DFT results

Compound & Space group & Theory & Result \\
\hline
C1 Hf2 N5 V4 & P3m1, #156 & PET-MAD-S 1.6 (machine-learned potential) & volume per atom 10 Å^3/atom \\
Cu1 Hf2 In1 & P4/mmm, #123 & HISS & theoretical VBM–CBM gap 0.0 eV \\